Calculated properties

crystal & theory & remark & result \\
\hline
YPb2 on InAlAs2(001) & r2SCAN & - & interface energy E_int -0.23 J/m^2 \\
Cmc21 HfGeTe4(010) on Ibam SiSe2(110) & r²SCAN+rVV10 with HSE06 band edges & - & ΔEv (HfGeTe4 relative to SiSe2) 1.71 eV; ΔEc (HfGeTe4 relative to SiSe2) -0.29 eV \\
β-Mn-type Mo3Al2C(100) grown on chalcopyrite MgGeAs2(110) & r²SCAN+rVV10 & - & shortest film–substrate distance 1.95 Å; interface dipole (ID) -0.25 eV \\
pyrochlore Gd2Ti2O7(110) grown on cubic Bi2Sn2O7(110) & r²SCAN+rVV10 & - & W_sep 2.52 J/m^2; shortest film–substrate distance 1.96 Å; interface dipole (ID) -0.67 eV \\
cubic CoGa(110) grown on hexagonal BeO(10-10) & r²SCAN+rVV10 & this method failed a lab check: work of separation & W_sep 0.58 J/m^2 \\
β-Mg2Si(111)/orthorhombic Sb2Se3(100) heterostructure & r²SCAN+rVV10 with HSE06 band edges & - & ΔEv (Mg2Si relative to Sb2Se3) 0.92 eV; ΔEc (Mg2Si relative to Sb2Se3) 0.12 eV \\
crystalline TaAlN2 on Al2O3, interfacial oxygen 4.5 nm⁻² & r²SCAN with HSE06 band edges & a learned potential made the glass; doubtful & φBp 4.343 eV \\
Ni3Zn on ZrO2 & r2SCAN & a learned potential made the glass & workfunction of the detached gate metal 4.298 eV; work of separation with slabs frozen at the interface geometry 1.641 J/m^2 \\
cubic Si(111)/cubic BAs(110) heterostructure & r²SCAN+rVV10 with HSE06 band edges & - & ΔEv (Si relative to BAs) 0.16 eV; ΔEc (Si relative to BAs) -0.48 eV \\
hexagonal Hf5Si3(10-10) grown on cubic Y2O3(110) & r²SCAN+rVV10 & this method failed a lab check: work of separation & W_sep 2.13 J/m^2 \\
I4/m Nb5Te4(110) on Ia-3 Y2O3(110) & r²SCAN+rVV10 with HSE06 band edges & this method failed a lab check: a barrier's change between two metals on one substrate & φBn 2.06 eV; φBp 3.62 eV \\
I-42d ZnGeAs2(110) on F-43m GaAs(110) & r²SCAN+rVV10 & - & W_sep 1.67 J/m^2; shortest cross-interface distance d_min 2.42 Å; interfacial dipole step Δ_dip 0.08 eV \\
interface of β-AlGa0.5In0.5O3 with β-Ga1.75In0.25O3 on a (010) β-Ga2O3 substrate & a dielectric-dependent hybrid+SOC & this method failed a lab check: barrier for holes & ΔEv (β-AlGa0.5In0.5O3 relative to β-Ga1.75In0.25O3) -0.031 eV \\
TiAl on ZnTe(001) & r2SCAN & - & interface energy E_int 0.73 J/m^2 \\
zircon-type GdVO4(110)/SiO2(001) [I-42d] heterostructure & r²SCAN+rVV10 with HSE06 band edges & 4f levels left out & ΔEv (GdVO4 relative to SiO2) -0.14 eV; ΔEc (GdVO4 relative to SiO2) -3.51 eV \\
hexagonal YCu5(0001)/tetragonal InGaSb2(100) [zincblende (110)] stack & r²SCAN+rVV10 with HSE06 band edges & this method failed a lab check: a barrier's change between two metals on one substrate & φBn 0.08 eV; φBp 0.03 eV \\
Cu(111)/Ca-terminated CaZrO3(010) (orthorhombic perovskite structure) & r²SCAN+rVV10 with HSE06 band edges & - & φBn 2.23 eV \\
amorphous SiO2/largely crystalline HfO2 with a mixed oxide layer of 75% Nb and 25% Be & r2SCAN & a learned potential made the glass & threshold voltage shift ΔVth -0.161 V; increase in stack thickness 2.816 Å; (E − E_crystalline oxide) per cation 0.169 eV \\
Ti2Cu3 on SiGe(110) & r2SCAN & - & interface energy E_int -0.15 J/m^2 \\
ZrB12 on 4H-SiC(0001) & r²SCAN with HSE06 band edges & this method failed its lab check & φBn 0.63 eV; φBp 2.50 eV \\
WN on InGaAs2(110) & r2SCAN & - & interface energy E_int -0.63 J/m^2 \\
tetragonal CuGaTe2(110) grown on monoclinic As2Se3(010) & r²SCAN+rVV10 & - & W_sep 0.31 J/m^2; shortest film–substrate distance 2.49 Å; interface dipole (ID) 0.28 eV \\
TiNi2Ga on diamond(001) & r2SCAN & - & interface energy E_int 4.08 J/m^2 \\
Cr(110)/PbWO4(001) (scheelite structure) & r²SCAN+rVV10 & this method failed a lab check: a work of adhesion's change between two substrates & W_sep 1.50 J/m^2; work of adhesion (capped at twice the metal surface energy) 1.50 J/m^2; contact angle θ 121 ° \\